{"formula": "Nb5Ge3B", "sg": "#193", "xc": "r²SCAN", "modulus of rigidity (G) [GPa]": 120, "Young's modulus E [GPa]": 300}
{"formula": "NiCuAl", "sg": "#63", "case": "(001) facet, no spin", "xc": "r²SCAN", "surface energy [J m⁻²]": 2.0}
{"formula": "Sc2S3", "sg": "#70", "case": "(010) facet", "xc": "r²SCAN", "ionization potential [eV]": 5.8}
{"formula": "ordered Bi3In0.75Al0.25O7", "sg": "#5", "case": "no spin", "xc": "r²SCAN", "volume [A^3/atom]": 14}
{"formula": "NiIn7V8O32", "sg": "C2/m", "xc": "HSE06", "remark": "the magnetic order is undecided", "highest magnetic moment on any atom [μB]": 0.92, "saturation magnetic polarisation Js [T]": 0.02}
{"formula": "Y2IrTe", "sg": "R-3m", "xc": "r2SCAN+rVV10", "volume [A^3/atom]": 26}
{"formula": "SrMn(SeO3)2", "sg": "#14", "xc": "r2SCAN+U", "bulk modulus [GPa]": 35}
{"formula": "ordered BeSn0.5Si0.5As2", "sg": "#82", "case": "Sb_Sn defect", "xc": "r2SCAN, against HSE06's band edges", "position of the defect's donor level below E_CBM [eV]": 0.17, "energy separation between the deepest defect level and the nearest band edge [eV]": 0.17, "defect luminescence band maximum [eV]": 1.05, "classical capture barrier [eV]": 2.98}
{"formula": "Mg2Rh5ZnB2", "sg": "P4/mbm", "case": "face: (0 0 1)", "xc": "r2SCAN, with faces that a learned potential relaxed and DFT didn't", "5 nm particle formation energy from slabs optimized with a machine learning potential rather than DFT [eV per atom]": -0.399}
{"formula": "B2AsP", "sg": "#122", "xc": "HSE06", "calculated direct band gap [eV]": 2.05, "calculated band gap with SOC [eV]": 1.82}
{"formula": "In6WO12", "sg": "R-3", "case": "compare: mixture", "xc": "PBEsol against the same mixture relaxed again", "PBEsol energy relative to the mixture of competing phases [meV atom⁻¹]": 8}
{"formula": "Sr5Sn2P6", "sg": "Pbam", "xc": "r²SCAN", "ρ [g/cm3]": 4.06, "E_compound − E_competing phases [meV atom⁻¹]": 0, "atomization energy per atom [eV per atom]": 3.79}
{"formula": "Rh2WO6", "sg": "#136", "case": "Na_i defect", "xc": "r²SCAN", "interstitial sodium binding energy [eV]": -0.11, "single-Na insertion potential [V]": -0.11, "change in cell volume induced by one extra sodium atom [Å^3]": 8.4, "Na-induced change in net cell magnetic moment (one atom added) [μB]": 0.00}
{"formula": "Nd4O4S3", "sg": "Amm2", "xc": "r2SCAN+rVV10", "ρ [g/cm3]": 5.93, "E_compound − E_competing phases [meV atom⁻¹]": 10}
{"formula": "TlGaTe2", "sg": "I4/mcm", "case": "(301) surface", "xc": "r²SCAN", "surface energy [J m⁻²]": 0.2}
{"formula": "BaCaGe", "sg": "#62", "xc": "G0W0 with spin-orbit coupling", "calculated E_gap [eV]": 0.7}
{"formula": "Ba2CaPd3O6", "sg": "#69", "case": "neutral V_O defect, O-rich", "xc": "r²SCAN", "defect formation energy [eV]": 3.1}
{"formula": "Fe3GaSn2", "sg": "P6/mmm", "xc": "r²SCAN", "volume [A^3/atom]": 17}
{"formula": "Pd3Au5", "sg": "#65", "xc": "r²SCAN", "magnetic moment per atom [Bohr magnetons per atom]": 0.0}
{"formula": "TlSmW2O8", "sg": "#15", "case": "neutral V_O defect", "xc": "r²SCAN", "remark": "4f moments left out", "vacancy-induced change in total magnetic moment [μB]": 0.00}
{"formula": "Mg2SnGeN4", "sg": "Pmn21", "case": "interstitial Cu", "xc": "a hydrogen-like model (on r2SCAN's band mass)", "remark": "a hydrogen-like estimate", "position of the defect's donor level below E_CBM [eV]": 0.03}
{"formula": "Pr4Te3I", "sg": "#139", "xc": "r²SCAN", "ρ [g/cm3]": 6.75, "E_compound − E_competing phases [meV atom⁻¹]": 78, "DOS(EF) [per eV per atom]": 0.64}
{"formula": "Mn3Al5", "sg": "#139", "xc": "r²SCAN", "bulk modulus [GPa]": 98}
{"formula": "CuGaSnS4", "sg": "#82", "xc": "r²SCAN", "modulus of rigidity (G) [GPa]": 26, "Young's modulus E [GPa]": 65}